| Compound | System | Functional | Remark | Result |
|---|---|---|---|---|
| vanadium–rubidium neutral-atom pair in isolation | lowest electronic state found, positive if the Rb end is positive | scalar-relativistic r²SCAN | - | dipole moment at a separation of 0.25 Å 0.02 D; dipole moment at a separation of 0.3 Å 1.71 D; dipole moment at a separation of 0.35 Å 2.00 D; dipole moment at a separation of 0.4 Å 1.50 D; dipole moment at a separation of 0.45 Å 2.95 D; dipole moment at a separation of 0.5 Å 2.80 D |
| amorphous InGaZnO4 with a surface OH density of 6.9 nm⁻² | surface O atom (bonded to H and Ga, and to Mo of the adsorbate; 0.4 Å below the adsorbate-free surface's top heavy atom) beside the adsorbed product of the step O-H* + MoO2Cl2 → O-MoO2Cl* + HCl, coverage 0.86 per nm² | HSE06 ΔSCF on r²SCAN+rVV10 geometries | its lab check passed, but had no case like this; one small patch, and a learned potential made the glass; the surface is metastable, as it has a lower form; the product may have lower forms | binding energy E_b of the oxygen 1s level with respect to the vacuum level of the surface without adsorbates (calibrated to one measured line) 537.22 eV; O 1s core-level shift with respect to the substrate line 2.68 eV |
| reaction of H3O⁺(aq) with the AlSb model cluster Al(OH)2(H2O)-SbH2 that hydrolyzes the Al–Sb bond | 3 further explicit waters, etchant at 1 mol/L, hydrolysis | PBE0-D3(BJ)/SMD//B3LYP-D4 | this method missed its lab check; the change with temperature is unreliable; the metal has fewer neighbors than in many solids, so may react far more easily than its film; the metal may hold too few waters; ωB97M-V's barriers on metals are below measured ones | lg(k/s⁻¹) per bond from Eyring theory at 80 °C and c(etchant) = 1 mol/L 6.5; lg(k/s⁻¹) per bond from Eyring theory at 160 °C and c(etchant) = 1 mol/L 6.5 |
| bare TiN(100) | bis(cyclopentadienyl)ruthenium adsorbed on a full inhibitor layer of 3-hexyne (bound by hexyne → C6H9* + ½ H2; 2.8 per nm²), 1.78 nm² cell | r²SCAN+rVV10 | its electronic state is in doubt | shortest distance from the molecule's H to an inhibitor's C 2.65 angstrom; z-position of the precursor Ru relative to the top heavy atom of the undisturbed layer 1.6 angstrom; net charge of the adsorbed molecule by Bader charge analysis 0.01 e |
| gaseous Co(SiCl3)(CO)⁻ | doublet, anion of: carbonyl(trichlorosilyl)cobalt | ωB97X-D3(BJ) | - | distance between the cobalt and silicon atoms 2.349 angstrom; distance between the cobalt and carbon atoms 1.712 angstrom; carbon–cobalt–silicon angle 179 ° |
| F interstitial in amorphous In-Ga-Zn-O (In:Ga:Zn = 1:3:2) | at a site where it rests at charge -1 as a fluoride ion, with F bonded to In at 2.12 Å, Zn at 2.35 Å, In at 2.39 Å, Fermi level at the conduction band minimum, against ½F2 | DD-PBE0 | a learned potential made the glass; not checked against measurements; one site in one model | energy of formation for charge state -1 -3.98 eV |
| aminated monoclinic HfO2(001), with 3.8 bridging NH2 and 3.8 bridging OH per nm², after adsorbing 1.9 HCl per nm² | 1.05 nm² cell | r²SCAN+rVV10 | a rebuilt layer, which a real surface needn't reach; the starting surface has a lower form | vacuum potential energy step change from the unmodified surface, relative to the deep-slab potential -0.61 eV |
| Pt(111) with one Pt atom 2.3 Å below the surface replaced by N | N relaxes off the site | BEEF-vdW on rescaled rev-vdW-DF2 geometries | the same calculation in rev-vdW-DF2 missed its lab check on pure metals; metastable, as the impurity lies over 1 eV lower away from the site | substitution energy of N for Pt (N referenced to gas-phase NH3 minus 3/2 H2, Pt to solid Pt) 3.17 eV; E_segr from a like site at 4.6 Å depth to this site (negative if exothermic) -0.12 eV |
| surface reaction H2O* → OH* + H* over Ru(10-15) in the presence of 1.8 adsorbed acac groups per nm² | 1.69 nm² cell, acac: acetylacetonate | rev-vdW-DF2 | the barrier may be far too high, as the path may not begin at the reactant's lowest pose | d(O–H) at the transition state for the bond being cleaved 1.50 angstrom; imaginary frequency of the transition state (magnitude, rigid slab) 909 cm⁻¹; total net Bader charge of the adsorbed species in the TS geometry -0.33 e; zero-point energy correction to the forward activation energy -0.24 eV |
| pristine Mo(110) | reaction MoCl5 → MoCl4* + Cl* at a full inhibitor layer of acetic acid (bound by AcOH → C2H3O* + O* + ½ H2; 3.9 per nm²), less one molecule per cell,, 1.54 nm² cell | rev-vdW-DF2//r²SCAN+rVV10 | not checked against measurements; its electronic state is in doubt; the inhibitors move aside, over an unknown barrier | reaction energy with the products still adsorbed, referenced to the separated reactants -4.15 eV |
| transition state for the gas-phase ligand-exchange reaction MoI4 + SiH2Cl2 → MoClI3 + SiH2ClI | triplet path | ωB97X-D3(BJ) | - | absolute value of the imaginary frequency 122 cm⁻¹; Hirshfeld charge of the first reactant fragment 0.10 e; total spin population on the atoms of the first reactant 1.93 |
| AlCl3 on Si(100)-(2×1) bearing a NH2–H pair on every dimer in the same-side (non-alternating) arrangement along the row | coverage 0.85 per nm², intact | rev-vdW-DF2//r²SCAN+rVV10 | not checked against measurements | adsorption energy relative to ½ Al2Cl6 -1.34 eV |
| monoclinic ZrO2 | F_i center, net spin 2 μB at charge +1 and 1 μB at charge 0, in a metastable form at charge 0 | r²SCAN | the same atoms are lower as another defect; the host also self-traps holes; such energies were too low in their lab check | vertical photoionisation energy for hole release from charge state +1 1.22 eV |
| Ge(100)-(2×1), with one H on each dimer atom | etch step (*Ge)GeF3 + HF(g) + HF(g) → *GeH + GeF4(g) + HF(g) (HF breaking the last Ge-Ge back bond, with a second HF as the proton's relay; once the site has reacted with 2 HF), 1.28 nm² cell | r²SCAN+rVV10 | - | zero-point contribution to the pre-reaction co-adsorption energy of the two molecules 0.17 eV |
| Pd5 cluster adsorbed on monolayer MoS2 | unreacted with the surface | rev-vdW-DF2 | the same calculation in r2SCAN+rVV10 missed its lab check | energy of the heaped or upright form less the flat-lying form -0.09 eV |
| wurtzite GaN | F_N–V_Ga, charge -1, atom: N with 3 Ga at 1.85 to 1.86 Å, 2.1 Å from the defect | r²SCAN | - | ground-state Bader charge of N -1.58 e; Bader charge difference Δq of N (defective minus pristine crystal) 0.03 e |
| amorphous SiO2 with 4.1 OH per nm² | reaction Ru(chd)(CO)3 → Ru(chd)(CO)2* + CO (Ru(chd)(CO)3 = tricarbonyl(1,3-cyclohexadiene)ruthenium) at a full inhibitor layer of bis(dimethylamino)dimethylsilane (bound by SiMe2(NMe2)2 + H* → SiC4H12N* + C2H7N; 2.1 per nm²), less one molecule per cell,, 1.45 nm² cell, gas at 10 Pa | transition-state theory on r²SCAN+rVV10 | not checked against measurements; one patch of a glass that a learned potential made; the reference layer relaxed to a lower form; the slab has a lower form; with estimated vibrations | common logarithm of k_des in s⁻¹ for the volatile product at 250 °C 11.1; log10 γ (γ = reaction probability per collision) at 250 °C -13.9 |
| gaseous NH2 | - | ωB97X-D3(BJ) | - | dipole moment μ 1.95 D |
| CsCl-type IrLu | r2SCAN structure | GGA-PBEsol | - | Fermi velocity averaged over the Fermi surface 5.99 ×10⁵ m/s |
| a-In–Ga–Zn–O with cation ratio In:Ga:Zn = 1:3:6 | Zn atom (bonded to 4 O; 3.68 Å from the defect) (the lower in coupling of 2 such) at an O vacancy holding one H (charge -1; as H on metal; the missing O was bonded to 1 Ga and 3 Zn; nearest metals Zn at 1.4 Å, Zn at 1.4 Å, Zn at 1.6 Å, Zn at 3.4 Å and Zn at 3.4 Å) | HSE06 on r²SCAN geometries | such values missed their lab check; a learned potential made the glass; metals trap two of the electrons, and in HSE06 such forms are almost never as stable as charge +1 | ⁶⁷Zn NMR quadrupolar coupling parameter C_Q 20.0 MHz |
| gas-phase reaction Zn(acac)2 → Zn(acac) + acac | acac: acetylacetonato | a collision-limit estimate on r²SCAN-D4//PBE0-D3(BJ) | not checked against measurements | log10(k∞,max/s⁻¹) at 200 °C -23.7; log10(k∞,max/s⁻¹) at 300 °C -15.8; log10(k∞,max/s⁻¹) at 400 °C -10.3 |
| N_O defect in a-In-Ga-Zn-O with a cation ratio of In:Ga:Zn = 1:1:4 | at an O site originally bonded to Ga at 1.82 Å, Zn at 1.90 Å, Zn at 1.94 Å | r²SCAN | a learned potential made the glass; not checked against measurements, and a related check on crystals missed; one site in one model | (1+/1-) charge transition level above the VBM 0.68 eV |
| amorphous Si3N4 surface with 4.3 NH2 nm⁻² and 4.3 NH nm⁻² | reaction [C4H7O2]* + Mo(CO)6 → [C4H7O2]Mo(CO)5* + CO at a full inhibitor layer of butanoic acid (bound by nPrCOOH + NH2* → C4H7O2* + NH3; 4.3 per nm²), less one molecule per cell,, 1.16 nm² cell | rev-vdW-DF2//r²SCAN+rVV10 | not checked against measurements; its edge-sharing tetrahedra may be unusually reactive; one patch of a glass that a learned potential made; the slab has a lower form | transition-state energy relative to the separated reactants 0.89 eV; activation energy from the adsorbed state 1.43 eV; reaction energy with the products still adsorbed, referenced to the separated reactants 0.58 eV; net reaction energy with reactants and products at infinite separation 0.63 eV |
| Ir(CH2CHCH2)(CO)3 + N2H4 → Ir(NH2NH)(CO)3 + CH3CHCH2 (gas-phase protonolysis) | - | ωB97X-D3(BJ) | - | r(Ir–C) of the reacting bond in the first reactant 2.13 angstrom; Mayer's bond order for the reacting iridium-carbon bond in the first-listed reactant 1.79; atomic charge of Ir in the first reactant from Hirshfeld population analysis 0.07 e; separation between the H and N atoms of the second reactant's reacting bond 1.02 angstrom; second-reactant Mayer bond order for the H–N bond that undergoes reaction 0.99 |
| a single Pt adatom on monolayer h-BN | unreacted with the surface | rev-vdW-DF2 | the same calculation in r2SCAN+rVV10 missed its lab check; the program warned about an electronic state | binding energy relative to the free atom (positive = bound) 1.81 eV |
| hydroxylated rutile SnO2(110), with 4.7 terminal OH and 4.7 bridging OH per nm² | surface O atom (bonded to 3 Sn; 1.8 Å below the surface's top heavy atom; one of 6 alike) | r²SCAN on r²SCAN+rVV10 geometries | - | ground-state Bader charge of O -1.28 e; Bader charge on core-ionised O, counting the hole's positive charge -0.79 e |
| Sm-doped monoclinic ZrO2 (P21/c) with Sm on 6.25% of cation sites and charge-compensating vacancies on 1.56% of O sites | stress-free, one quasi-random Zr30Sm2O63 cell | GGA-PBEsol | not checked against measurements | total energy difference with respect to the polar Pca2_1 polymorph -38.4 meV per formula unit |
| electron ionization of gaseous SiO(OH)2 with neutral loss of SiO(OH) to leave OH⁺ and 2 free electrons | - | PBE0-D3(BJ)//ωB97X-D3(BJ) | not checked against measurements | thermochemical threshold at 0 K 18.16 eV |
| gas-phase dissociative ionization e⁻ + AlMe(OH) → AlMe + OH⁺ + 2 e⁻ | - | CCSD(T)//ωB97X-D3(BJ) | not checked against measurements | thermochemical threshold at 0 K 16.87 eV |
| CCHCHCCHC adsorbate on Co(0001) | - | r²SCAN+rVV10//rev-vdW-DF2 | the same calculation in rev-vdW-DF2 missed its lab check; its magnetic state may differ from rev-vdW-DF2's | formation energy ΔE_f with respect to gaseous CH4 and H2 8.57 eV |
| a-In-Zn-O (cation ratio In:Zn = 5:1) | In atom (bonded to 5 O at 2.04 to 2.18 Å), defect-free, quenched sample 1 | LAK on r²SCAN geometries | such values missed their lab check, which had only other elements; a learned potential made the glass | ¹¹⁵In nuclear quadrupole coupling constant (C_Q) -231 MHz |
| bixbyite In2O3 | F_O–V_O, charge +1, atom: In with 4 O at 2.12 to 2.28 Å and 1 F at 2.52 Å, 1.9 Å from the defect | r²SCAN | - | ground-state Bader charge of In 1.35 e; Bader charge difference Δq of In (defective minus pristine crystal) -0.58 e |